Simulation summary

Q: What does r2SCAN+U give for BaCoOsO6 in P312?
A: The 5p-projected electron count per Ba site in the occupied bands is 5.9, the Ba 5p-band center vs. VBM (occupied states) is -11.48 eV, the 3d-projected electron count per Co site in the occupied bands is 7.1, the Co 3d-band center vs. VBM (occupied states) is -2.82 eV, the 5d-projected electron count per Os site in the occupied bands is 4.9 and the Os 5d-band center vs. VBM (occupied states) is -5.88 eV.

Task: estimate the r2SCAN result for Y6Pt2C in P21/c.
Answer: elastic modulus c46 0.5 GPa

Task: estimate the r2SCAN+rVV10 result for Gd(SH)2Cl in P21/m.
Answer: V/N 17.4 Å³ per atom

Q: What does r2SCAN give for Sr2Zn4GaSn3 in P-4m2?
A: The spectral reflectance R(λ) at 450 nm is 57 %, the spectral reflectance R(λ) at 550 nm is 55 %, the spectral reflectance R(λ) at 633 nm is 50 % and the spectral reflectance R(λ) at 650 nm is 49 %.

Task: estimate the r2SCAN result for PdPtCuIn in I-4m2.
Answer: V/N 15.3 Å³ per atom

Task: estimate the r2SCAN result for LiAgYCl5 in C2/c.
Answer: electronic band gap at the r2SCAN level without SOC 3.96 eV

Task: estimate the r2SCAN result for Ca3GaSi3 in Imm2.
Answer: ρλ figure of merit along the worst transport axis 79.3 ×10⁻¹⁶ Ω m²

Task: estimate the r2SCAN result for Cs2SrP2O7 in C2/c.
Answer: mean Bader effective charge Q_B of Cs 0.88 e, mean Bader effective charge Q_B of Sr 1.71 e, mean Bader effective charge Q_B of P 3.85 e and mean Bader effective charge Q_B of O -1.60 e

Task: estimate the r2SCAN+rVV10 result for Nb2PdSe4S2 in C2/m.
Answer: electric field gradient V_zz at Nb 4.65 ×10²¹ V/m², asymmetry parameter η of the Nb EFG tensor 0.77, Nb quadrupolar coupling constant C_Q (absolute value) 36.0 MHz, highest ν_NQR(Nb) 5.70 MHz, electric field gradient V_zz at S -1.34 ×10²¹ V/m² and asymmetry parameter η of the S EFG tensor 0.68

Task: estimate the r2SCAN+U result for CaFe4(PO4)4 in P1.
Answer: elastic modulus c11 40.4 GPa, elastic modulus c12 6.7 GPa, elastic modulus c13 5.2 GPa, elastic modulus c22 39.4 GPa, elastic modulus c23 1.2 GPa and elastic modulus c33 45.9 GPa

Task: estimate the r2SCAN result for Cr9Ru4 in R-3m.
Answer: formation energy 0.28 eV per atom

Task: estimate the r2SCAN+rVV10 result for C38H12F10N4 in P-1.
Answer: NN C–H separation 1.07 Å, NN C–N separation 1.31 Å, NN C–F separation 1.33 Å and C–C nearest-neighbor distance 1.35 Å

Q: What does r2SCAN+rVV10 give for K9O2Br3F in P-3m1?
A: The spectral reflectance R(λ) at 450 nm is 5 %, the spectral reflectance R(λ) at 550 nm is 2 %, the spectral reflectance R(λ) at 633 nm is 0.0 % and the spectral reflectance R(λ) at 650 nm is 0.0 %.

Q: What does r2SCAN give for Li3Zn(CO3)(PO4) in P21?
A: The electric field gradient V_zz at P is -1.33 ×10²¹ V/m² and the asymmetry parameter η of the P EFG tensor is 0.32.

Task: estimate the r2SCAN result for EuSn(PO4)2 in C2/m.
Answer: 5d-projected electron count per Eu site in the occupied bands 0.6, Eu 5d-band center vs. E_F (occupied states) -7.25 eV, 4f-projected electron count per Eu site in the occupied bands 6.7, Eu 4f-band center vs. E_F (occupied states) -0.11 eV, 5s-projected electron count per Sn site in the occupied bands 0.6 and Sn 5s-band center vs. E_F (occupied states) -12.54 eV

Q: What does r2SCAN+rVV10 give for GeI2O6F2 in P21?
A: The V/N is 13.2 Å³ per atom.

Q: What does r2SCAN give for Ag4ZnAl3 in I4/mmm?
A: The ⟨ε_2^inter⟩ (800–2500 nm) is 40.

Task: estimate the r2SCAN+rVV10 result for Ag2MgP2S6 in C2/c.
Answer: hull distance 0.0 meV atom⁻¹, cohesive energy (E_coh) 3.63 eV per atom and ρ_calc 3.60 g cm⁻³

Task: estimate the r2SCAN result for Ti3Ni2RhGa3 in P-62m.
Answer: Ga quadrupolar coupling constant C_Q (absolute value) 28.9 MHz and highest ν_NQR(Ga) 14.6 MHz

Task: estimate the r2SCAN result for Sr3Sn2S7 in Pbam.
Answer: bulk modulus 46 GPa

Q: What does r2SCAN give for tripotassium hydrogen diselenate in C2/c?
A: The elastic modulus c11 is 47.8 GPa, the elastic modulus c12 is 12.6 GPa, the elastic modulus c13 is 17.2 GPa, the elastic modulus c22 is 40.8 GPa, the elastic modulus c23 is 21.5 GPa and the elastic modulus c33 is 47.7 GPa.

Task: estimate the r2SCAN result for La2CuZn3 in Fmmm.
Answer: ρλ figure of merit along the worst transport axis 15.6 ×10⁻¹⁶ Ω m²

Task: estimate the r2SCAN result for Rb3Na3ZnF8 in R-3m.
Answer: NN Zn–F separation 2.07 Å, NN Na–F separation 2.33 Å and NN Rb–F separation 2.74 Å

Task: estimate the r2SCAN+rVV10 result for C11H4O3S2 in P21.
Answer: slope of E_g versus pressure -150 meV/GPa, calculated band gap volume deformation potential 1.89 eV, calculated direct band gap deformation potential ∂E_g,dir/∂ln V 1.89 eV and K 12.6 GPa